Simulation summary

Crystal	Space group	System	Theory	Remark	Result
a Si dangling bond (backed by two O and one Si) near the interface of SiO2 on Si(001) (model 2)	-	0.9 Å into the amorphous SiO2 from interface 1, total charge 0, reaction: Si-H + H2O → Si-OH + H2	HISS	one path at one site in one model; the products have a lower arrangement; not checked against measurements	energy of the final state relative to the neutral passivated site alone and H2O in the gas -0.03 eV
hydroxylated α-cristobalite SiO2(101) (single silanols, 4.9 OH/nm²)	-	Cl atom (in CHCl3MoO2; bonded to Mo; Cl-Mo 2.26 Å) of the adsorbed product of the step O-MoCl4* + HCOOH → O-MoCl3(O2CH)* + HCl (earlier: MoCl5 binds at O-H and loses Cl as HCl), areal coverage of 0.61 per square nanometer	r2SCAN ΔSCF on r2SCAN+rVV10 geometries	its lab check passed, but had no case like this; the product may have lower forms	core-level Cl 2p3/2 binding energy (from the vacuum level of the adsorbate-free surface, calibrated to one measured line) 205.29 eV
Ru at the Σ5 (210)[001] symmetric tilt grain boundary in bcc Mo	-	substituting for Mo, 1.13 solute atoms per nm²	r2SCAN + Landauer transport	this method missed its lab check on pure metals' clean boundaries; may not be converged	specific resistance added to the clean boundary's -0.007 fΩ m²; specific resistance 0.939 fΩ m²; mean electron reflection probability 53.2 %; Landauer conductance per area 0.5669 ×10¹⁵ S/m²
amorphous In-Ga-Zn oxide (In:Ga:Zn = 2:3:1)	-	O atom (bonded to 1 In and 2 Ga; 2.80 Å from the defect) at an O vacancy (charge 0; the missing O was bonded to 1 In and 2 Ga; nearest metals Ga at 1.5 Å, Ga at 1.5 Å, In at 2.3 Å, Ga at 2.7 Å and Ga at 3.5 Å)	r2SCAN	such values missed their lab check; a learned potential made the glass	quadrupole coupling C_Q of ¹⁷O 4.74 MHz; field-gradient asymmetry η 0.81
Sc2Pt3Si2	Pbam	structure optimized with r2SCAN, axes chosen so that b > a > c	LAK	-	mean Fermi velocity 3.83 ×10⁵ m/s
bilayer MoSe2 (bottom)/MoSSe (top, S-Mo-Se going up) with stacking sequence AbA BaB	-	sites labeled bottom to top, uppercase for anions and lowercase for cations, strained to the same lattice parameter	rev-vdW-DF2	not checked against measurements	calculated band gap 0.82 eV
amorphous InGaZnO4	-	O atom (bonded to 2 Ga and 1 Zn; 2.84 Å from the defect) at an O vacancy holding one H (charge +1; as H on metal; the missing O was bonded to 2 Ga and 1 Zn; nearest metals Ga at 1.9 Å, Zn at 2.4 Å, Ga at 2.9 Å, Ga at 3.0 Å and In at 3.5 Å)	HSE06 on r2SCAN geometries	such values missed their lab check; a learned potential made the glass	quadrupole coupling C_Q of ¹⁷O 5.85 MHz
reaction Si2H6* + F* → SiH3SiH2* + HF* on Si-terminated NbSi2(10-12)	-	-	harmonic transition-state theory on r2SCAN+rVV10//rev-vdW-DF2	the same calculation in rev-vdW-DF2 missed its lab check on barriers	log10 of the forward rate constant in s⁻¹ (200 °C, per site at unit coverages) -3.4; log10 of the forward rate constant in s⁻¹ (300 °C, per site at unit coverages) -0.4; log10 of the forward rate constant in s⁻¹ (400 °C, per site at unit coverages) 1.8; log10 of the backward rate constant in s⁻¹ (300 °C, per site at unit coverages) 3.6
a-Al2O3 (7.2 OH/nm²)	-	MoOF4 adsorbed on a full inhibitor layer of acetic acid (bound by AcOH + OH* → C2H3O2* + H2O; 5.4 per nm²), less one molecule per cell,, in-plane cell area 1.11 nm², pressure of the gas 10 Pa	transition-state theory on r2SCAN+rVV10	not checked against measurements; a better pose may have been missed; one patch of a glass that a learned potential made; the reference layer relaxed to a lower form; the slab has a lower form; with estimated vibrations	log10 of the equilibrium fractional coverage by the intact molecule, ignoring reactions (400 °C) -6.3
gaseous MoO2(OH)	-	name: hydroxodioxomolybdenum	binary-encounter-Bethe (BEB) theory on Hartree-Fock orbitals with an ωB97M-V threshold	not checked against measurements; Hartree-Fock's electronic state may differ from DFT's	total electron-impact ionization cross section at 10 eV 0.0379 Å²; total electron-impact ionization cross section at 12 eV 0.161 Å²; total electron-impact ionization cross section at 15 eV 0.554 Å²; total electron-impact ionization cross section at 20 eV 2.02 Å²; total electron-impact ionization cross section at 30 eV 4.54 Å²; total electron-impact ionization cross section at 50 eV 6.94 Å²
4H-SiC	P63mc	Ge on Si's site next to a vacancy of C, 4H polytype, charge -1, spin 1/2, on the hexagonal site of C and the hexagonal site of Si, about C1 symmetry, nucleus: Si with 3 C at 1.88 to 1.91 Å, with the most spin	PBEsol on HSE06 geometries	the isotropic part lacks core polarization	isotropic ²⁹Si hyperfine coupling a -380 MHz; axial ²⁹Si hyperfine coupling b (A∥ = a + 2b) -40.0 MHz
the reaction ScBr* + H* → Sc* + HBr* on Al/Sc-terminated Al3Sc(111)	-	-	harmonic transition-state theory on RPBE//rev-vdW-DF2	no saddle, and the path may rise further	log10 of the forward rate constant in s⁻¹ (200 °C, per site at unit coverages) -15.0; log10 of the forward rate constant in s⁻¹ (300 °C, per site at unit coverages) -9.9; log10 of the forward rate constant in s⁻¹ (400 °C, per site at unit coverages) -6.3; log10 of the backward rate constant in s⁻¹ (300 °C, per site at unit coverages) 12.8
β-Si3N4	P63/m	B on Si's site next to interstitial H, in its lowest form at each charge	HSE06	the pair may not be bound; not checked against measurements	transition level above the valence band top at a hydrostatic volume change of -1.5% (0/-2) 4.117 eV; transition level above the valence band top at a hydrostatic volume change of +1.5% (0/-2) 4.090 eV; transition level above the valence band top at -1% strain under uniaxial stress along [100] in the most favourable orientation (0/-2) 4.120 eV; transition level above the valence band top at +1% strain under uniaxial stress along [100] in the most favourable orientation (0/-2) 4.093 eV
GaN(0001), with OH on three in four of the top Ga atoms and H2O on the rest	-	etch step *Ga + *OH + HI(g) → *Ga-I + H2O(g) (HI turning OH into H2O), 1.05 nm² cell	rev-vdW-DF2//r2SCAN+rVV10	not checked against measurements; the polar slab has an unscreened field; the surface is metastable, as it has a lower form	reaction energy (from the separated reactants to the separated products) -0.57 eV
otherwise H-covered Si(110)	-	band of the bend of SiH bonded to Ge and two Si (2 modes per cell) at the reacting site after the step Si2H6(g) → Si2H5* + H* (at two bonded surface atoms (bare Ge and bare Ge)), 1.3 nm² cell	r2SCAN+rVV10	not checked against measurements; this method's intensities are noisy on Si and Ge, and weak ones by twofold or more; the product may have lower forms	infrared intensity (per cell, field normal to the surface) 1.2 km/mol
V_O near the interfaces of a HfO2/SiO2 bilayer on Si(001)	-	0.1 Å into the amorphous SiO2 from interface 2, the first interface of SiO2 with HfO2, at a site bonded to 2 Hf + 1 Si, Fermi level at the VBM of Si, against O2 molecules	HISS	one site in one model; not converged with the cell's size; not checked against measurements	formation energy (charge +2) 4.97 eV